DFT results

crystal	space group	case	theory	remark	result
diffusion of the Si self-interstitial along the coincidence interface of tetragonal WSi2(110) with Si-terminated 3C-SiC(111)	-	matched at 4:9 surface cells, rotated by 0.2°, SiC strained by -1.7% and -2.5%	DFT (r2SCAN)	this method missed its lab check; an idealized interface	segregation energy referenced to the identical defect in bulk WSi2 (negative values favor segregation) -4.20 eV
aqueous half-reaction [MoOF3(OH)(H2O)]⁻ + H⁺ + e⁻ ⇌ [MoF3(OH)2(H2O)]⁻	-	-	r2SCAN-D4/SMD//B3LYP-D4 with no outer waters	the same calculation in ωB97M-V/SMD missed its lab check; the method's mean absolute error on like measurements is 0.26 V	standard-state reduction potential referenced to SHE -0.71 V
single W adatom on W(110) with 25% of the surface-layer atoms replaced by Sn	-	-	RPBE	the same calculation in r2SCAN+rVV10 missed its lab check on metal adatoms; the added element's arrangement is assumed	adsorption energy relative to the free atom (negative = bound) -5.482 eV
titanium aluminide	P4/mmm, no. 123	O at a vacancy trap on the Al sublattice, O coordinated by 1 Al and 4 Ti, one Ti displaced from its lattice site onto the Al sublattice	DFT (r2SCAN)	run without spin, though r2SCAN would give the crystal moments	d_min(O-Al) 1.91 Å; d_min(O-Ti) 2.04 Å; distance from O to the nearest occupied ideal Al lattice site 1.89 Å; distance from O to the nearest Ti vacancy 1.9 Å